First-principles data

pristine am-Al₂O₃ surface, surface Al atom (bonded to 4 O, and to Cl of the adsorbate; 1.0 Å below the adsorbate-free surface's top heavy atom) beside intact adsorbed HfCl4, coverage 0.90 per nm² by PBEsol ΔSCF on r²SCAN+rVV10 geometries (remark: its lab check passed, but had no case like this; one small patch, and a learned potential made the glass; its calibration, in a metal, may not carry over; at best metastable, as a reacted form is lower) → core-level Al 2p3/2 binding energy (from the vacuum level of the adsorbate-free surface, calibrated to one measured line) 80.28 eV